| crystal | system | method | remark | QCC C_Q for Zn-67 [MHz] | EFG tensor asymmetry |
|---|---|---|---|---|---|
| amorphous phase of InGaZnO₄ (3 K/ps quench) | Zn atom (bonded to 4 O; 2.71 Å from the defect) at interstitial H (charge +1; as a hydroxyl; nearest metals Ga at 2.4 Å, In at 2.6 Å, Zn at 2.7 Å, Zn at 2.7 Å and Ga at 2.9 Å) | DFT (r2SCAN) | such values missed their lab check; a learned potential made the glass | 16.2 | 0.81 |